Calculated properties

## Ag$_{4}$SnSb(110) (P4/mmm, #123), 5.2 Å film
HSE06 hybrid DFT results
calculated band gap: 0.00 eV

## Tl2SnF2Cl4 (C2/m)
HSE06 hybrid DFT results
calculated band gap: 3.94 eV

## RbAuSeS$_{2}$(010) (C2/c, #15), 12.4 Å film
HSE06 hybrid DFT results
calculated band gap: 2.78 eV

## Pd$_{2}$Ni, (001) slab, about 12 Å thick ({110} on the underlying cubic axes), with Rh for the outermost Pd
HSE06 hybrid DFT results
calculated band gap: 0.00 eV

## Ta$_{4}$NbC$_{4}$(001) (I4/m, #87), 4.4 Å film
HISS+SOC results
calculated band gap: 0.00 eV

## Ga$_{2}$Si$_{2}$O$_{7}$(110) (C2/m, #12), 9.7 Å film
HSE06 hybrid DFT results
calculated band gap: 5.00 eV

## Cs$_{2}$TaF$_{2}$Br$_{4}$(110) (C2/m, #12), 18.3 Å film
r2SCAN+rVV10+SOC results
calculated band gap: 0.00 eV

## Ca4SbTe2Br (Cccm)
sX-LDA results
calculated band gap: 0.94 eV

## Zr$_{6}$C$_{2}$N, (101) slab, about 10 Å thick ({301} on the underlying tetragonal axes)
HSE12s results
calculated band gap: 0.00 eV

## CrAu$_{8}$Ag$_{2}$(001) (P$\bar{1}$, #2), 7.6 Å film
HSE06 hybrid DFT results
remark: not the ground state
calculated band gap: 0.00 eV

## BaMgS$_{2}$(001) (Pnma, #62), 13.8 Å film
HISS results
remark: doubtful: the cell's symmetry or starting geometry may have kept it from a lower structure
calculated band gap: 3.57 eV

## Co$_{2}$NiB(110) (I$\bar{4}$, #82), 11.8 Å film
HSE06 hybrid DFT results
calculated band gap: 0.00 eV

## SrAuIn(100) (Pnma, #62), 3.8 Å film
HSE06 hybrid DFT results
calculated band gap: 0.00 eV

## Ba4SrAu5 (P4/mmm), (110) surface, 5.5 Å film
HSE06 hybrid DFT results
calculated band gap: 0.00 eV

## CoPd3Ni4 (I4/mmm), (100) surface, 3.7 Å film
HSE06 hybrid DFT results
calculated band gap: 0.00 eV

## PrAl2Si2 (P-3m1), (10-11) surface, 6.4 Å film
DFT (PBEsol) results
calculated band gap: 0.00 eV

## Pd$_{2}$NiTe$_{2}$(110) (Ibam, #72), 10.9 Å film
HSE06 hybrid DFT results
calculated band gap: 0.00 eV

## TiMo$_{2}$NbC$_{4}$(010) (C2/m, #12), 6.1 Å film
HSE06 hybrid DFT results
calculated band gap: 0.00 eV

## ordered Ba$_{0.75}$Ca$_{0.25}$(110) (P4/mmm, #123), 10.1 Å film
DFT (PBEsol) results
calculated band gap: 0.00 eV

## PtPdTe$_{2}$Se$_{2}$ (P2$_{1}$/c, #14)
sX-LDA results
calculated band gap: 0.00 eV

## ordered Ga$_{0.2}$In$_{0.8}$As$_{0.3}$P$_{0.1}$Sb$_{0.6}$ (Pm, #6)
DFT (PBEsol) results
calculated band gap: 0.00 eV

## CoPt$_{2}$Ni(10$\bar{1}$0) (R$\bar{3}$m, #166), 7.7 Å film
DFT (PBEsol) results
calculated band gap: 0.00 eV

## TiV$_{3}$(001) (Cmcm, #63), 10.5 Å film
vdW-DF-C09 results
calculated band gap: 0.00 eV

## Ta$_{2}$Mo$_{3}$(101) (P4/mmm, #123), 12.5 Å film
optB88-vdW results
calculated band gap: 0.00 eV

## CuPb$_{2}$ (Fm$\bar{3}$m, #225)
HISS results
calculated band gap: 0.00 eV

## LaY$_{3}$AgAu (I4/mmm, #139)
HSE06 hybrid DFT results
calculated band gap: 0.00 eV

## In$_{5}$Sn$_{6}$ (C2/m, #12)
SOGGA results
calculated band gap: 0.00 eV

## TiIr$_{2}$(010) (Cmmm, #65), 11.8 Å film
DFT-LDA results
calculated band gap: 0.00 eV

## La$_{3}$Cu$_{2}$Zn(110) (P4/mmm, #123), 5.1 Å film
r2SCAN meta-GGA results
calculated band gap: 0.00 eV

## MnFe(10$\bar{1}$0) (P$\bar{3}$m1, #164), 6.3 Å film
DFT (PBEsol) results
remark: doubtful
calculated band gap: 0.00 eV

## Ca$_{2}$BiF(001) (P2$_{1}$/c, #14), 10.3 Å film
HISS results
calculated band gap: 2.33 eV

## Cd$_{6}$S$_{4}$TeSe (C2, #5)
HSE06 hybrid DFT results
calculated band gap: 0.36 eV